Simulation summary

Compound  Symmetry  Method  Magnetic moment [μB/atom]
rocksalt CsCl  -  r²SCAN+rVV10  0.00
CsZnAs  P6₃/mmc  r²SCAN+rVV10  0.00
Na₂HgSnTe₄  I4̄  r²SCAN+rVV10  0.00
LiSr2TcH6  Fm-3m  r²SCAN+rVV10  0.00
MgTa3C4  Pm-3m  r2SCAN  0.00
NaCd₄P₃  R3̄m  rev-vdW-DF2  0.00
NaTaB2O6  Pna21  r2SCAN  0.00
Ca₂Sn₃Te₅  I4/mmm  r²SCAN+rVV10  0.00